* TbMnO3 in Pnma: PBEsol+U (remark: of the electrons alone, at long wavelengths, on the crystal relaxed again in that, with a U of 3.9 eV on Mn) refractive index n 2.55, birefringence δ 0.138
* ZnCr2O4 in Fd-3m, on the r2SCAN+U structure: r2SCAN+U with independent particles and r2SCAN+U's gap, at 589 nm refractive index n 2.30, birefringence δ 0.0116